Simulation summary

Q: What does r2SCAN give for Cs2AgLaCl6 (Fm-3m, cubic)?
A: The ε_∞ is 3.00.

Q: What does r2SCAN give for inverse perovskite Sr3GeO (Pnma, orthorhombic)?
A: The ε_∞ is 11.43.

Q: What does r2SCAN give for SrCa2PN (Cc, monoclinic)?
A: The ε_∞ is 6.66, the frequency of the lowest Γ-point optical mode is 35 cm-1, the highest Γ-point phonon frequency including LO–TO splitting is 471 cm-1 and the mean polar phonon frequency is 135 cm-1.

Task: estimate the r2SCAN result for SrBi2O4 (R-3m).
Answer: ε_∞ 4.52

Task: estimate the r2SCAN result for La2CdO2Se2 (P4_2/nmc, tetragonal).
Answer: ε_∞ 5.93, lowest optical phonon frequency 31 cm-1 and phonon ω_max 536 cm-1

Q: What does r2SCAN give for Rb2AgBiBr6 (I4/m, tetragonal)?
A: The ε_∞ is 4.36.

Q: What does r2SCAN give for Bi2Ge2S5 (P-3m1, trigonal)?
A: The ε_∞ is 16.77.

Q: What does r2SCAN give for Cu2GeS3 (Cmc21)?
A: The ε_∞ is 10.22, the frequency of the lowest Γ-point optical mode is 65 cm-1, the highest Γ-point phonon frequency including LO–TO splitting is 418 cm-1 and the reciprocal effective permittivity for polarons (1/ε∞ − 1/ε0) is 0.0170.

Task: estimate the r2SCAN result for Cs2SnGeCl6 (R3m, rhombohedral).
Answer: ε_∞ 4.19

Q: What does r2SCAN give for NaSnCl3 (R3c, rhombohedral)?
A: The ε_∞ is 3.29.

Task: estimate the r2SCAN result for breyite (CaSiO3) (P-1, triclinic).
Answer: ε_∞ 2.80, lowest optical phonon frequency 80 cm-1, highest Γ-point phonon frequency including LO–TO splitting 1103 cm-1 and reciprocal effective permittivity for polarons (1/ε∞ − 1/ε0) 0.241

Task: estimate the r2SCAN result for LaRhSe (F-43m, cubic).
Answer: ε_∞ 14.02